First-principles data

Crystal & Space group & Case & Functional & Result \\
\hline
LuYAg6 & #166 & - & DFT (PBEsol) & N(E) within ~0.2 eV of EF 0.556 states/eV per atom \\
Au3CuSn4 & C2/m & -2% biaxial strain in the (001) plane & PET-OMAD-S (machine-learned potential) & energy difference ΔE with respect to the unstrained lattice 5.604 meV/atom; average in-plane normal stress (+ tensile, − compressive) -2.153 GPa \\